Computed values

At the HSE06 on r2SCAN geometries level, an In atom (bonded to 6 O; 3.74 Å from the defect) at an O vacancy holding two H (charge 0; as two H on metals; the missing O was bonded to 2 In and 1 Zn; nearest metals In at 2.0 Å, Zn at 2.1 Å, In at 2.1 Å, Zn at 3.6 Å and Zn at 3.6 Å) in a-InGaZnO4 at a low density of 5.53 g/cm³ (remark: such values missed their lab check, which had only other elements; a learned potential made the glass) shows a C_Q (e²qQ/h) of ¹¹⁵In of -187 MHz.